Simulation summary

At the PBEsol ΔSCF on r²SCAN+rVV10 geometries level, a C atom (bonded to 2 H, O and C; one of 3 alike) of intact adsorbed (3-aminopropyl)triethoxysilane on hydroxylated monoclinic ZrO2(-111), with 4.5 bridging OH per nm² (coverage 0.75 per nm²) (remark: not checked against measurements; a bond of the surface opens) shows a core-level C 1s binding-energy shift (relative to C bonded to 2 H, O and C in gaseous APTES) of -0.27 eV.
According to r²SCAN ΔSCF on r²SCAN+rVV10 geometries, a surface Ti atom (bonded to 5 N, and to Cl of the adsorbate; 0.1 Å below the adsorbate-free surface's top heavy atom; one of 2 alike) beside intact adsorbed SiCl2 on bare TiN(100) (coverage 0.86 per nm²) (remark: its lab check passed, but had no case like this) has a Ti 2p3/2 chemical shift referenced to the substrate's own Ti 2p3/2 line of 0.02 eV, a Ti 2p3/2 core-level shift excluding final-state screening, relative to the same line of the substrate of 0.12 eV and a Ti 2p3/2 final-state shift vs. the substrate line of -0.10 eV.
According to HSE06+D3(BJ)//r²SCAN+rVV10, an isolated P adatom on clean m-HfO₂(-111) (remark: not checked against measurements) has an adatom adsorption energy, E_ads = E(slab+atom) − E(slab) − E(atom) of -2.142 eV.
According to PBEsol, the band of the symmetric C-H stretch of CH3 bonded to C (mixed with the symmetric C-H stretch of CH2 bonded to C and N; 2 modes per cell) at the reacting site after the step O-H* + SiMe3(NEt2) → O-SiMe2(NEt2)* + CH4 on α-cristobalite SiO₂(101) with a single-silanol density of 4.9 nm⁻² (slab model with a cell area of 1.6 nm²) (remark: the product may have lower forms) has a bond length averaged over the stretching bonds of 1.103 angstrom.